Relaxed structures from a DFT study of Al on Zr's site next to N on O's site in HfZrO4 (Pc); polar orthorhombic phase, Hf and Zr in alternate (001) planes, on the O site with 1 Hf and 2 Zr at a mean 2.11 Å

They can include metastable forms, forms that only their symmetry keeps from distorting, and reference structures, such as a clean host or a free molecule. Many lattices were held, and may come from another functional. Learned potentials proposed many of the starting structures, and made any amorphous part.

A supercell with the defect (1 Al, 24 Hf, 1 N, 95 O and 23 Zr atoms, charge +1, net moment 1 μB), relaxed in HSE06:
144
Lattice="-5.2731 -10.1022 5.0861 -5.25 5.0511 -10.1482 5.2808 -5.0511 -10.1641" pbc="T T T"
Al -0.271 -0.908 -17.392
O -1.388 -4.868 -16.474
O -1.409 0.2 -16.439
O -0.717 -2.135 -15.979
Hf -2.431 -6.254 -15.204
Hf 0.176 -3.832 -15.236
Hf -2.452 -1.191 -15.189
O -3.805 -5.224 -13.965
O -1.172 -4.869 -13.962
O -3.804 -0.167 -13.938
O -1.176 0.188 -13.929
O 0.722 -2.847 -13.451
O -4.543 -7.889 -13.412
O -1.895 -7.239 -13.442
O -4.532 -2.864 -13.445
O -1.906 -2.193 -13.432
Zr -2.774 -8.921 -12.69
Zr -5.403 -6.227 -12.674
Zr -0.132 -6.234 -12.696
Zr -2.764 -3.872 -12.677
Zr 2.487 -3.858 -12.7
Zr -0.15 -1.177 -12.673
Zr -2.778 1.202 -12.654
O -4.118 -10.264 -11.476
O -1.43 -9.942 -11.405
O -4.026 -5.227 -11.404
O 1.248 -5.234 -11.415
O -1.389 -4.873 -11.406
O 3.857 -4.85 -11.384
O -4.051 -0.2 -11.389
O -1.423 0.184 -11.375
O -3.344 -7.909 -10.85
O -0.713 -7.258 -10.89
O -5.977 -7.236 -10.863
O -3.343 -2.835 -10.882
O 1.9 -2.842 -10.901
O -5.991 -2.211 -10.882
O -0.735 -2.191 -10.861
O -3.422 2.218 -10.84
Hf -2.47 -11.275 -10.167
Hf 2.841 -6.191 -10.196
Hf 0.189 -3.869 -10.161
Hf -5.168 1.16 -10.221
Hf -5.072 -8.891 -10.115
Hf 0.196 -8.916 -10.148
Hf -2.43 -6.234 -10.139
Hf -5.065 -3.871 -10.144
Hf -2.46 -1.154 -10.115
O -3.813 -10.266 -8.909
O -1.176 -9.923 -8.887
O 1.491 -5.251 -8.889
O -3.801 -5.21 -8.879
O -6.434 -4.871 -8.877
O -1.164 -4.873 -8.883
O -6.451 0.125 -8.881
O -3.821 0.078 -8.856
O -1.144 0.16 -8.859
O 4.129 -4.968 -8.778
O 3.593 -7.445 -8.479
O -1.929 -12.285 -8.387
O 0.831 -7.888 -8.376
O -1.874 -7.247 -8.358
O 0.717 -2.893 -8.368
O -4.521 -2.804 -8.392
N -5.533 2.631 -8.434
O -4.532 -7.903 -8.336
O -7.187 -7.231 -8.336
O -7.186 -2.193 -8.338
O -1.936 -2.151 -8.331
Zr -0.173 -11.322 -7.606
Zr 2.435 -9.037 -7.579
Zr -2.768 -8.92 -7.608
Zr -5.416 -6.231 -7.591
Zr -0.131 -6.235 -7.601
Zr -8.054 -3.864 -7.58
Zr -2.766 -3.864 -7.601
Zr 2.501 -3.87 -7.616
Zr -5.406 -1.19 -7.576
Zr -0.109 -1.22 -7.606
Zr -2.637 1.142 -7.506
O -4.045 -10.276 -6.341
O 1.222 -10.294 -6.342
O -1.407 -9.928 -6.333
O -9.329 -5.231 -6.338
O -4.039 -5.229 -6.329
O 1.231 -5.236 -6.326
O -6.672 -4.861 -6.32
O -1.402 -4.877 -6.335
O -4.031 -0.165 -6.323
O -1.374 0.142 -6.301
O -3.4 2.22 -5.861
O -0.728 -12.32 -5.807
O -3.347 -7.904 -5.795
O 1.917 -7.912 -5.828
O -6.001 -7.263 -5.799
O -0.71 -7.258 -5.811
O -3.362 -2.853 -5.812
O -8.635 -2.841 -5.802
O 1.912 -2.842 -5.821
O -5.983 -2.204 -5.8
O -0.722 -2.216 -5.802
Hf -2.438 -11.288 -5.074
Hf -5.078 -8.924 -5.069
Hf 0.18 -8.928 -5.066
Hf -7.734 -6.214 -5.068
Hf -2.444 -6.229 -5.068
Hf -5.08 -3.89 -5.058
Hf 0.193 -3.876 -5.066
Hf -2.463 -1.206 -5.05
Hf 0.188 -14.015 -5.008
O -8.97 -5.101 -3.881
O -3.81 -10.288 -3.811
O -1.189 -9.928 -3.811
O -3.802 -5.224 -3.804
O -6.405 -4.911 -3.791
O -1.179 -4.881 -3.808
O -3.829 -0.159 -3.81
O -1.198 0.185 -3.798
O -1.92 -12.302 -3.29
O -4.584 -7.92 -3.276
O -7.315 -7.249 -3.27
O -1.925 -7.243 -3.282
O -4.549 -2.858 -3.285
O 0.712 -2.862 -3.283
O -1.934 -2.186 -3.302
Zr -0.148 -1.178 -2.55
Zr -2.788 -8.925 -2.535
Zr -0.153 -6.255 -2.54
Zr -5.424 -6.243 -2.514
Zr -2.791 -3.855 -2.53
O -4.041 -10.284 -1.254
O -1.42 -9.914 -1.255
O -1.43 -4.883 -1.253
O -4.075 -5.224 -1.249
O -6.046 -7.305 -0.76
O -0.788 -2.221 -0.836
O -3.382 -7.897 -0.736
O -3.363 -2.836 -0.729
Hf -2.451 -11.276 0.011
Hf -5.073 -8.931 0.022
Hf -2.457 -6.261 0.016
O -3.826 -10.274 1.264
O -3.851 -5.263 1.273
O -4.568 -7.92 1.787
